DFT results

At the evGW0@PBEsol level, Tl2In2Br5Cl in P1 shows a calculated energy band gap of 2.49 eV.

At the WC level, tetragonal BaCa$_2$MgO in P4/mmm (lattice fixed to that of BaSr$_2$MgO) shows a calculated energy band gap of 0.00 eV.

At the r2SCAN+rVV10 level, Hf2Ti2Al3 in P6/mmm shows a calculated energy band gap of 0.00 eV.

According to sX-LDA, CdLuAsS in R3m has a calculated energy band gap of 1.24 eV.

At the DFT-r2SCAN level, hexagonal Nb$_4$InGeN$_2$ in P-6m2 shows a calculated energy band gap of 0.00 eV.

At the HISS+SOC level, Bi2Ga2AlSb5 in R3m (on the lattice of In2Ga2AlSb5) shows a calculated energy band gap of 0.00 eV.

At the HSE12s level, tetragonal Al$_2$SnTe in I-42d shows a calculated energy band gap of 1.60 eV.

At the DFT-HSE06 level, B1 magnesium selenide (+2.4% [001] uniaxial strain, lateral dimensions fixed) shows a calculated energy band gap of 2.49 eV. As measured, unstrained MgSe (zinc blende, F-43m) has a band gap of 4.05 eV (300 K).

At the DFT-HSE06 level, orthorhombic Ta$_2$NbC$_3$ in Immm shows a calculated energy band gap of 0.00 eV.

According to mBJ, AuZn2AlTe4 in I-42m has a calculated energy band gap of 1.68 eV.

At the r2SCAN+rVV10 level, Ta2IrCo3 in R-3m shows a calculated energy band gap of 0.00 eV.

At the DFT-HSE06 level, orthorhombic Nb$_3$CN$_2$ in Amm2 shows a calculated energy band gap of 0.00 eV.